Computed values

* Ge3Si3N8 in R3, neutral Si interstitial, 28-atom cell, from the pure elements: GGA-PBEsol (remark: doubtful: it includes the strain energy of another functional's geometry) formation energy 7.23 eV
* Al3PAs2 in I-4m2, neutral As-on-Al antisite (next to 4 As), 30-atom cell, from the pure elements: SevenNet-0 (machine-learned potential) formation energy 1.59 eV
* fcc Ir in Fm-3m, neutral C interstitial, 27-atom cell, from the pure elements: GGA-PBEsol formation energy 2.69 eV
* sulvanite-type Cu3TaSe4, neutral Se-site vacancy, 32-atom supercell, elemental reference states: GGA-PBE formation energy 3.63 eV
* InAl2P3 in Imm2, neutral Al on the In site, 30-atom supercell, elemental reference states: GGA-PBEsol formation energy -0.69 eV
* Cu2GaAlS4 in I-4, neutral Cu-site vacancy (site 1 of 2), referenced to the elemental phases, 32 atoms per supercell, biaxial ε_∥ = +2.25% in (001): optB88-vdW (remark: doubtful: it includes the strain energy of another functional's geometry) formation energy 0.80 eV
* Heusler LiPd2Ga in Fm-3m, neutral Ga-site vacancy, 32-atom supercell, elemental reference states: PET-OMat-S (machine-learned potential) formation energy 2.29 eV
* Li2TaNbO6 in R3, neutral Nb on the Ta site, 40-atom supercell, elemental reference states: DFT-LDA (remark: doubtful: it includes the strain energy of another functional's geometry) formation energy 0.48 eV
* SnBi2Sb2Te7 in P-3m1, neutral Sn on the Bi site, 36-atom supercell, elemental reference states: r²SCAN+rVV10 (remark: doubtful: it includes the strain energy of another functional's geometry) formation energy 0.10 eV
* Li2PtH4 in I4/mmm, neutral H vacancy, 28-atom cell, from the pure elements: LAK (remark: doubtful: it includes the strain energy of another functional's geometry) formation energy 1.28 eV
* Se in P3121, neutral single vacancy, 27-atom supercell, elemental reference states: AM05 (remark: doubtful: it includes the strain energy of another functional's geometry) formation energy 0.86 eV
* Sn2SO3 in R-3m, neutral native Sn interstitial, 24-atom supercell, elemental reference states: SevenNet-0 (machine-learned potential) formation energy 0.92 eV
* Al in Fm-3m, neutral H interstitial, 27-atom cell, from the pure elements: PBE+D3(BJ) (remark: doubtful: it includes the strain energy of another functional's geometry) formation energy 0.70 eV
* SnGeSi14 in P-42m, neutral Li in an interstitial position, 32-atom supercell, elemental reference states: DFT-LDA (remark: doubtful: it includes the strain energy of another functional's geometry) formation energy -0.15 eV
* Mg3FCl5 in P3m1, neutral F-site vacancy, 36-atom supercell, elemental reference states: PBE+D3(BJ) formation energy 6.34 eV
* Ge2Si in P3m1, neutral Ge on the Si site (site 2 of 4), supercell of 36 atoms, under silicon-rich conditions: PET-MAD-S 1.6 (machine-learned potential) formation energy -0.03 eV
* NaTl-type LiAl, neutral native Li interstitial, supercell of 32 atoms, under aluminum-rich conditions: DFT-LDA (remark: doubtful: it includes the strain energy of another functional's geometry) formation energy 1.86 eV
* Pt2GeSi in P4mm, neutral Ge-on-Pt antisite (next to 4 Ge and 2 Si), 32-atom cell, from the pure elements: GGA-PBEsol formation energy 3.51 eV
* RbAuIBr2 in P-1, neutral Au on the I site, 30-atom supercell, elemental reference states: GGA-PBE (remark: doubtful: it includes the strain energy of another functional's geometry) formation energy 2.02 eV
* RbBiTe2 in P63/mmc, neutral native Rb interstitial, 32-atom supercell, elemental reference states: r²SCAN+D4 (remark: doubtful) formation energy 0.70 eV
* cubic ZnSe, neutral Se-site vacancy, supercell of 32 atoms, under selenium-rich conditions: MACE-MPA-0 (machine-learned potential) formation energy 3.58 eV
* orthorhombic SiS2 in Ibam, neutral S vacancy, 36-atom cell, S-rich: rev-vdW-DF2 formation energy 2.54 eV
* MgCdZn2O4 in P3m1, neutral Mg on the Zn site (site 2 of 2), 32-atom supercell, elemental reference states: GGA-PBEsol formation energy -2.45 eV
* In2Ga4As5Sb in P3m1, neutral In-site vacancy (next to 4 As), 36-atom supercell, elemental reference states: MS2 (remark: doubtful: it includes the strain energy of another functional's geometry) formation energy 2.57 eV
* GeSiN2O in Cm, neutral O-site vacancy (next to 2 Si), 30-atom supercell, elemental reference states: SevenNet-l3i5+D3(BJ) (machine-learned potential) formation energy 6.07 eV
* Ti8C5 in R-3m, neutral H interstitial, 26-atom cell, from the pure elements: GGA-PBEsol (remark: doubtful: it includes the strain energy of another functional's geometry) formation energy -1.27 eV
* HfZr2S6, neutral S vacancy (next to 1 Hf and 2 Zr) in a sheet, 27-atom cell, from the pure elements: r²SCAN (remark: doubtful: it includes the strain energy of another functional's geometry) formation energy 3.62 eV
* AlIn3N4 in P-43m, neutral Al on the In site, 32-atom supercell, elemental reference states: SevenNet-0+D3(BJ) (machine-learned potential) formation energy -2.56 eV
* W2Mo in P-3m1, neutral W-site vacancy, supercell of 27 atoms, under molybdenum-rich conditions: PET-OMAD-S (machine-learned potential) formation energy 3.36 eV
* Ru3Ga in P63/mmc, neutral Ga-on-Ru antisite, 24-atom cell, Ga-rich: GGA-PBEsol formation energy -0.46 eV
* CaCuP in P63/mmc, neutral Ca-site vacancy, 24-atom supercell, elemental reference states: GGA-PBEsol formation energy 3.58 eV
* Pb2SnSe3 in P2/m, neutral Se-site vacancy (site 4 of 4), 24-atom supercell, elemental reference states: PET-OMAD-S (machine-learned potential) formation energy 2.09 eV